First-principles data

When Ga on Si's site next to Sc on Si's site in 4H-SiC (P63mc) (in its lowest form at each charge) is calculated with HSEsol (remark: the spin is unsure; not checked against measurements), the lowest principal elastic dipole moment at charge 0 (positive sign: defect expands the lattice) is 12.1 eV, the P2 (q = 0), elastic dipole tensor eigenvalue with P1 ≤ P2 ≤ P3 (positive for expansion) is 21.5 eV and the largest principal value of the elastic dipole tensor in charge state 0 (positive for lattice expansion) is 21.7 eV.
We ran PBEsol on HSE06 geometries on Li_Ga in β-gallium(III) oxide (C2/m, No. 12) (charge +1, spin 3/2, on the Ga site with 4 O at a mean 1.84 Å, about Cs symmetry, nucleus: Ga with 4 O at 1.83 to 1.86 Å, 5.33 Å from the atom with the most spin) (remark: the ground state is unsure) and found that its ⁶⁹Ga quadrupolar coupling constant CQ is -16.5 MHz and its atomic spin population (Voronoi partitioning) is -0.002 electrons.
We ran RPBE//r2SCAN+rVV10 on the reaction InMe2* → InMe* + Me* (further dissociation; following InMe3 → InMe2* + Me*; the grafted In is bonded to one N of the surface) on clean (100) surface of TiN (cell cross-section 1.16 nm² parallel to the surface) (remark: not checked against measurements; its electronic state is in doubt; the reference surface relaxed to a lower form) and found that its reaction energy is -0.11 eV.
When MoO2Cl2 adsorbed on Mo(321) precovered with 5.4 Al per nm² (1.11 nm² cell) is calculated with optB88-vdW//rev-vdW-DF2 (remark: the same calculation in rev-vdW-DF2 missed its lab check on clean surfaces; it may split as it lands), the surface binding energy of the adsorbate, Eb (negative if bound) is -5.36 eV.
When CdTe (F-43m) (in biaxial tension in (100), equal strains in the plane, free along its normal) is calculated with RPBE (remark: past the first instability in r2SCAN), the average biaxial true stress at 20% equibiaxial strain is 5.24 GPa, the average biaxial true stress at 22% equibiaxial strain is 5.72 GPa, the average biaxial true stress at 24% equibiaxial strain is 6.16 GPa, the average biaxial true stress at 26% equibiaxial strain is 6.51 GPa, the average biaxial true stress at 27% equibiaxial strain is 6.62 GPa and the average biaxial true stress at 27.5% equibiaxial strain is 6.59 GPa.
We ran PBE0-D3(BJ)/SMD//B3LYP-D4 on the aqueous cleavage of the Si-O bond of SiF3-OSiH3 (a cluster model of SiO2) by H2O2 (keeping its O-O bond) (3 further explicit waters, etchant at 1 mol/L, associative path) (remark: this method missed its lab check) and found that its ΔG(separated reactants → adduct IM3) at 25 °C is 53.1 kJ mol⁻¹, its TS4 Gibbs energy ΔG referenced to the separate reactants at 25 °C (Si–O bond rupture) is 64.2 kJ mol⁻¹ and its Gibbs free energy change from the separated reactants to the product complex at 25 °C is 40.6 kJ mol⁻¹.
We ran TASK on r2SCAN geometries on Zn-doped SiGe (F-43m, 7.3×10²⁰ cm⁻³, 3.12% of Si sites substituted) (chemically ordered alloy, periodic neutral impurities, r2SCAN lattice of the undoped host, spin-orbit coupling neglected) (remark: not checked against measurements; the band is ill-defined at some k-points; the mass is rough, as the band is strongly mixed) and found that its relative band velocity at EF (doped/undoped, with the dopant-array band-folding correction) is 0.93.
We ran r²SCAN on an In atom (neighbours O at 2.19, 2.20, 2.20, 2.29 and 2.63 Å; H at 1.76 Å; nearest metal Zn at 3.03 Å; 1.76 Å from the defect) at an O vacancy holding two H (charge 0; as two H on metals; the missing O was bonded to 2 In and 2 Zn; nearest metals In at 2.0 Å, Zn at 2.0 Å, Zn at 2.2 Å, In at 2.7 Å and Ga at 3.3 Å) in amorphous InGaZnO₄ quenched at 3 K/ps (remark: not checked against measurements; a learned potential made the glass; with the core hole its sign may differ) and found that its initial-state In 1s core-level shift (CLS) from the mean In binding energy in the defect-free film is 0.69 eV and its change in the atom's initial-state In 1s binding energy on introducing the defect is 0.35 eV.
When Al- and W-codoped o-ZrO₂ (Pca2₁), Al at 6.25% and W at 3.12% of the cation sublattice (zero external stress, single Zr₂₉Al₂WO₆₄ SQS cell, concerted ferroelectric switching via tetragonal geometry) is calculated with HSE06 on r2SCAN+rVV10 geometries (remark: the tetragonal structure is distorted), the calculated bandgap energy (at the transition state) is 4.17 eV.
When Mg_Al in theta-aluminum oxide (charge 0, spin 1/2, on the Al site with 6 O at a mean 1.93 Å, about C1 symmetry, nucleus: Mg with 6 O at 1.96 to 2.12 Å, part of the defect, 2.12 Å from the atom with the most spin) is calculated with PBEsol on HSE06 geometries (remark: HSE06, which gave the structure, may spread the hole too far; the isotropic part lacks core polarization), the ²⁵Mg Fermi contact term a_iso is 1.46 MHz and the anisotropic ²⁵Mg hyperfine coupling constant b (A∥ = a + 2b) is -0.11 MHz.
When free-standing SnO₂(110) (α-PbO₂-type parent phase, Pbcn, No. 60, thickness of 4 cation layers) (HF adsorbed on both surfaces at 2 per 39 Å² each, indexed to lattice parameters 4.7, 5.7 and 5.2 Å) is calculated with LDA on r2SCAN+rVV10 geometries (remark: not checked against measurements; sensitive to the arrangement of H), the size of the vacuum-level shift from one face to the other is 0.00 eV.
When the gas-phase dissociative ionization e⁻ + Hf(NMe2)3(NSi2H6) → Hf(NMe2)2(NSi2H6) + NMe2⁺ (rearranged) + 2 e⁻ is calculated with ωB97M-V//ωB97X-D3(BJ) (remark: not checked against measurements), the thermochemical threshold at 0 K is 9.94 eV.
We ran r2SCAN+rVV10 on the band of the Si-H stretch of SiH bonded to two N and O (one mode per cell) at the reacting site after the step Hf-O-H* + SiH(NMe2)3 → Hf-O-SiH(NMe2)2* + HNMe2 (earlier: HfCl4 binds at O-H and loses Cl as HCl, then H2O replaces the grafted group's Cl with OH, releasing HCl (three times)) on alpha-cristobalite SiO₂ (101) surface carrying 4.9 × 10¹⁴ single silanols/cm² (cell covering 1.6 square nanometres) (remark: such values missed their lab check in r2SCAN+rVV10; the product may have lower forms) and found that its ω_harm is 2223 cm⁻¹, its band position with Morse anharmonic correction is 2146 cm⁻¹ and its harmonic wavenumber after deuteration (H → D) is 1600 cm⁻¹.
We ran r²SCAN on InN (P63mc) (wurtzite structure, in tension along [10-10], other stresses relaxed) and found that its elastic strain energy per atom under a tensile strain of 15% is 162.7 meV per atom, its elastic strain energy per atom under a tensile strain of 16.2% is 187.9 meV per atom, its elastic strain energy per atom under a tensile strain of 16.9% is 200.9 meV per atom and its elastic strain energy per atom under a tensile strain of 17.2% is 207.4 meV per atom.
When an In atom (bonded to 6 O; 3.45 Å from the defect) at interstitial H (charge -1; as H on metal; nearest metals Ga at 1.6 Å, In at 2.1 Å, In at 2.6 Å, In at 3.2 Å and In at 3.5 Å) in amorphous In-Ga oxide (In:Ga = 2:1) is calculated with r²SCAN (remark: such values missed their lab check, which had only other elements; a learned potential made the glass; usually not the lowest form at this charge), the C_Q(¹¹⁵In) is 198 MHz and the electric-field-gradient (EFG) asymmetry η is 0.87.
When the reaction Ru(cymene)(chd)* → Ru(chd)* + cymene* on Ru(0001) precovered with 5.0 H per nm² (1.59 nm² cell, chd: 1,3-cyclohexadiene, cymene: p-cymene) is calculated with rev-vdW-DF2 (remark: this method missed its lab check on clean surfaces' barriers; the search may have missed a lower arrangement of the layer; the clean surface's value is doubtful; DFT didn't follow the whole path), the ETS(covered) − ETS(clean), both relative to the gas phase is 0.08 eV.
We ran LAK on r2SCAN geometries on an O atom (bonded to 2 Ga and 1 Zn at 1.83 to 1.97 Å) in a-InGaZnO (In:Ga:Zn = 2:3:1) (non-defective cell, melt-quench realization 8) (remark: such values missed their lab check; a learned potential made the glass) and found that its ¹⁷O QCC (C_Q) is 5.06 MHz.
We ran LAK on r2SCAN geometries on an O atom (bonded to 3 In and 1 Zn at 2.01 to 2.25 Å) in a-InGaZnO (In:Ga:Zn = 2:1:3) (non-defective cell, melt-quench realization 4) (remark: such values missed their lab check; a learned potential made the glass) and found that its ¹⁷O QCC (C_Q) is -2.87 MHz.
When the gas-phase silylation SiH(N(CH3)2)3 + Si2H6 → CH3N(CH3)SiH(SiH3)N(CH3)CH3 + SiH3N(CH3)2 is calculated with ωB97M-V//ωB97X-D3(BJ), the Eckart tunneling coefficient of the highest-lying transition state at 100 °C is 1, the Eckart tunneling coefficient of the highest-lying transition state at 200 °C is 1, the Eckart tunneling coefficient of the highest-lying transition state at 300 °C is 1 and the Eckart tunneling coefficient of the highest-lying transition state at 400 °C is 1.
We ran harmonic transition-state theory on r2SCAN+rVV10//rev-vdW-DF2 on Si₃H₈(ads) → SiH₃SiH₂SiH₂(ads) + H(ads) on TiSi₂(111) (C54 phase, Si termination, I precoverage 5.9 nm⁻²) (1.36 nm² of surface per periodic cell) (remark: the same calculation in rev-vdW-DF2 missed its lab check on clean surfaces' barriers; it may split as it lands; the layer has a lower arrangement that the search missed; the layer rearranges into a higher form than its reference, and a lower one may exist) and found that its log10 of the forward rate constant in s⁻¹ at 200 °C is 4.8, its log10 of the forward rate constant in s⁻¹ at 300 °C is 5.9 and its log10 of the forward rate constant in s⁻¹ at 400 °C is 6.6.
When the first transition state in aqueous cleavage of the Si-N bond of Si(NHSiH₃)(NH₂)₂-NH₂ (cluster model of silicon nitride) by H₃PO₄ with H₃O⁺ (3 further explicit waters, etchant at 1 mol/L, its parts already together, associative path; at this point: Si-O forms) is calculated with B3LYP-D4/C-PCM, the length of the Si–N bond to the leaving group is 1.701 Å, the magnitude of the imaginary wavenumber is 89 cm⁻¹, the forming Si–O bond distance is 2.438 Å and the entering group–reaction centre–leaving group angle is 172 deg.
We ran harmonic transition-state theory on RPBE//rev-vdW-DF2 on SiH₃SiH₂* → SiH₃* + SiH₂* on Cl-precovered, Si-terminated Mo₃Si(110) (4.4 Cl/nm²) (1.35 nm² of surface per periodic cell) (remark: the layer rearranges into a higher form than its reference, and a lower one may exist; an adsorbate has partly split; an adsorbed state may be short-lived) and found that its log10 of the forward rate constant in s⁻¹ at 200 °C is 9.3, its log10 of the forward rate constant in s⁻¹ at 300 °C is 9.9 and its log10 of the forward rate constant in s⁻¹ at 400 °C is 10.4.
We ran r²SCAN on Al₃Ir (P6₃/mmc, No. 194) (Na₃As-type crystal, [0001] tensile test, cell otherwise free to relax) and found that its relative change in volume ΔV/V0 under 1% tensile strain is 0.8 %, its relative change in volume ΔV/V0 under 2.5% tensile strain is 2.0 %, its relative change in volume ΔV/V0 under 5% tensile strain is 3.9 %, its relative change in volume ΔV/V0 under 7.5% tensile strain is 6.0 %, its relative change in volume ΔV/V0 under 10% tensile strain is 7.9 % and its relative change in volume ΔV/V0 under 12.5% tensile strain is 10.0 %.
We ran optB88-vdW//rev-vdW-DF2 on HfBr₄* + SiCl₃* → HfBr₃* + SiBrCl₃* on Si-terminated HfSi(210), indexed in the b < c < a setting (remark: this method puts whole depositions too far uphill) and found that its reaction energy E_rxn, non-interacting separate adsorbates is 2.21 eV.
When tungsten carbide (WC) (P6̄m2, No. 187) (WC-type, equal tensile stress in all directions) is calculated with r²SCAN, the elastic modulus under equal triaxial loading (3B = 3 × bulk modulus) is 1211 GPa.
We ran harmonic transition-state theory on optB88-vdW//rev-vdW-DF2 on the reaction Ni(dmap)* → Ni* + dmap* on Al/Ni-terminated NiAl(110) precovered with 5.3 Al(CH3) per nm² (0.94 nm² cell, dmap: 1-dimethylamino-2-propoxide) (remark: the same calculation in rev-vdW-DF2 missed its lab check on clean surfaces' barriers; an adsorbed state may be short-lived; the saddle has no imaginary mode on a rigid slab; a lower path may have been missed; DFT didn't follow the whole path) and found that its log10 of the backward rate constant in site⁻¹ s⁻¹ at 300 °C and unit coverages is 2.4.
When solid Al2(C12H18N2O2)(Me)4 (C12H18N2O2 has SMILES CC([O-])=CC(C)=NCCN=C(C)C=C(C)[O-]) (molecular crystal, space group P-1, 1 formula unit per primitive cell) is calculated with r2SCAN+rVV10//rev-vdW-DF2 (remark: the same calculation in rev-vdW-DF2 missed its lab check on differences between like compounds; melting and decomposition are ignored; a very soft mode may overstate the entropy and pressure), the decimal logarithm of the saturated vapour pressure in Pa at 150 °C is -0.2, the decimal logarithm of the saturated vapour pressure in Pa at 200 °C is 1.9 and the decimal logarithm of the saturated vapour pressure in Pa at 250 °C is 3.6.
We ran r2SCAN molecular dynamics on one impact of a neutral 25 eV Ar atom on fluorinated monoclinic HfO₂(1̄11) with 18.3 F per nm², after 2.3 exchanges per nm² of O for 2 F (incident at 0° to the surface normal, trajectory 1.32 Å from F (height 1.0 Å above the top) and 0.56 Å from Hf (depth 0.5 Å below the top), 0 K slab) (remark: not checked against measurements; one trajectory, not a mean) and found that its number of the slab's bonds left broken between the atoms that remain, after relaxing is 1 and its number of new slab bonds among the atoms that stay, after relaxing is 0.00.
When perovskite BaZrO3 with 2 N for O and 1 O vacancy in 8 formula units (lowest arrangement found, stress-free, space group Pm, pseudocubic axes a ≤ b ≤ c) is calculated with r2SCAN+rVV10 (remark: not checked against measurements; functionals disagree on whether it's polar; includes local shifts around the defects), the average Zr polar off-centering along a is 0.000 Å, the avg. Zr polar shift ∥ b is 0.013 Å, the mean polar off-centring of zirconium along the c axis is 0.006 Å and the ionic contribution to the polarization based on formal charges is 1.9 μC/cm².
When the N_O–La_Zr complex in monoclinic zirconium dioxide (P2₁/c, No. 14) (0 charge state, on the oxygen site with 4 zirconium neighbors between 2.15 and 2.27 Å) is calculated with r²SCAN, the net atomic charge from Bader analysis for one Zr atom 5.0 Å from the center of the defect is 2.64 e.
We ran r2SCAN+rVV10 on the reaction B(C2H5)3(g) + NH2* → NH(B(C2H5)2)* + C2H6(g) (exchange with a surface group; the two bonds swap partners) at a surface Al atom on otherwise pristine AlN(101̄0) surface (a neighbouring N is H-terminated, 1.23 nm² supercell) (remark: its k-points omit Γ, so the gap may be too wide) and found that its E_LUMO − E_vac of the slab after reaction, with any gaseous byproduct removed is -2.28 eV.
When SiH₂I₂* → SiH₂I* + I* over Si-terminated tetragonal MoSi₂(112) in the presence of 9.7 CO per nm² (1.24 nm² of surface per periodic cell) is calculated with rev-vdW-DF2 (remark: this method missed its lab check on clean surfaces' barriers; the layer has a lower arrangement that the search missed; the barrier may be too high, as the path starts above the reactants' lowest state; the surface itself rearranges; counts from the reactant's rearranged layer; the top may be too high, as its layer is in a higher form than the reactant's; may include a further rebuilding of the surface), the saddle-point energy with respect to the gaseous reactant is 1.41 eV.